Calculated properties

compound  symmetry  case  functional  remark  result
monoclinic ZrO2  -  Nb-Cl pair (Nb_Zr–Cl_O), charge 0, spin 1, on the O site with 3 Zr at a mean 2.09 Å, about C1 symmetry, nucleus: Nb with 6 O at 2.11 to 2.24 Å and 1 Cl at 2.36 Å, part of the defect and with the most spin  DD-PBE0 on HSE06 geometries  -  integrated spin magnetization in the atom's Voronoi volume 1.415 electrons
HfO2  Pca21  Ti on Hf's site, charge +1, spin 1/2, about C1 symmetry, nucleus: Ti with 7 O at 1.89 to 2.26 Å, part of the defect, 2.14 Å from the atom with the most spin  DD-PBE0 on HSE06 geometries  a lower, rearranged state exists; the electron may be partly the host's own  integrated spin magnetization in the atom's Voronoi volume -0.037 electrons
4H-SiC  P63mc  C on Si's site next to Si on C's site, 4H polytype, charge +1, spin 1/2, on the hexagonal site of C and the quasi-cubic site of Si, about Cs symmetry, nucleus: C with 4 Si at 1.87 to 1.91 Å, 3.11 Å from the atom with the most spin, mean of 2 alike  r2SCAN on HSE06 geometries  -  integrated spin magnetization in the atom's Voronoi volume 0.111 electrons
diamond cubic Si  -  Na-Au pair (Na_i–Au_Si), charge -1, spin 1/2, about C1 symmetry, nucleus: Si with 4 Si at 2.35 to 2.36 Å, 5.89 Å from the atom with the most spin  DFT-HSE06  -  integrated spin magnetization in the atom's Voronoi volume 0.035 electrons; integrated s spin density inside the atomic PAW sphere 0.003 electrons; p-orbital spin population in the atom's PAW sphere 0.010 electrons; Nd↑ − Nd↓ in the atom's PAW sphere 0.002 electrons
zinc-blende SiGe  F-43m  Cr substitutional on Si (Cr_Si), an ordered alloy, charge -1, spin 3/2, about C3v symmetry, nucleus: Cr with 4 Ge at 2.45 to 2.46 Å, part of the defect and with the most spin  DD-PBE0 on HSE06 geometries  may be spin-contaminated  integrated spin magnetization in the atom's Voronoi volume 3.412 electrons
HfZrO4  Pc  Ta on Hf's site next to interstitial H, polar orthorhombic phase, Hf and Zr in alternate (001) planes, charge -1, spin 1/2, about C1 symmetry, nucleus: Zr with 7 O at 2.03 to 2.27 Å, 3.42 Å from the atom with the most spin  DD-PBE0 on HSE06 geometries  -  integrated spin magnetization in the atom's Voronoi volume 0.010 electrons
hafnon (HfSiO4)  -  vacancy-Si pair (Va_O–Si_Hf), charge +1, spin 1/2, about Cs symmetry, nucleus: Si with 3 O at 1.62 to 1.63 Å, with the most spin  PBEsol on HSE06 geometries  this charge is never the stable one  integrated spin magnetization in the atom's Voronoi volume 0.551 electrons
zinc-blende GaP  F-43m  Si on Ga's site next to a vacancy of Ga, charge +1, spin 3/2, about Cs symmetry, nucleus: P with 4 Ga at 2.36 to 2.37 Å, 6.7 Å from the atom with the most spin, mean of 2 alike  PBEsol on HSE06 geometries  the ground state is unsure; not a gapped ground state in this method  integrated spin magnetization in the atom's Voronoi volume 0.046 electrons
bixbyite In2O3  Ia-3  Rh on In's site, charge +2, spin 1, on the In site with 6 O at a mean 2.18 Å, about Ci symmetry, nucleus: Rh with 6 O at 1.87 to 2.03 Å, part of the defect and with the most spin  PBEsol on HSE06 geometries  -  integrated spin magnetization in the atom's Voronoi volume 0.968 electrons
Ge-I  -  H-Sn pair (H_i–Sn_Ge), at the measured lattice, charge 0, spin 1/2, about C3v symmetry, nucleus: Ge with 4 Ge at 2.45 Å, 4.11 Å from the atom with the most spin, mean of 3 alike  PBEsol on HSE06 geometries  this charge is never the stable one; not a gapped ground state in this method; sensitive to the k-mesh  integrated spin magnetization in the atom's Voronoi volume 0.011 electrons